Calculated properties

According to rev-vdW-DF2, an ordered monolayer of the carboxylic acid C11H5F17O2 (R-COOH → RCOO* + H*, R = 1H,1H,2H,2H-perfluorodecyl, H* on a surface anion) on pristine (001) facet of monoclinic-phase ZrO2 (areal density 1.86 nm⁻², 1-molecule supercell) (remark: includes a rearrangement of the surface) has a number of gauche bonds in the tails of 0 per cell, a mean number of bonds to the surface of 2 per molecule and a mean bond length from the molecule's O to the surface's Zr of 2.22 Å.